Calculated properties

PBEsol predicts that a neutral Si-site vacancy (V_Si) (next to 3 Mo, 1 Ru and 4 Si) in Mo3RuSi8 (Cmmm, no. 65) (24-atom cell) has a density of states within about 0.4 eV of the Fermi energy of 0.425 states/eV per atom. PBEsol predicts that substitutional Cu (Cu_Ni) in hexagonal close-packed Ni (2.78% Cu) has a density of states within about 0.4 eV of the Fermi energy of 1.609 states/eV per atom, a spin polarization near the Fermi level of -70.10 %, a total spin moment m_s of the cell of 22.42 μB and a maximum atom-resolved spin moment of 0.693 μB.